| Compound | Case | Functional | Remark | Net number of unpaired spins (1.8 Å apart) | Net number of unpaired spins (2 Å apart) | Net number of unpaired spins (2.2 Å apart) |
|---|---|---|---|---|---|---|
| pair of neutral Ag and Hf atoms in vacuum | lowest-energy spin-unrestricted solution found | scalar-relativistic CCSD(T) | unlike r2SCAN's | 1 | 1 | 1 |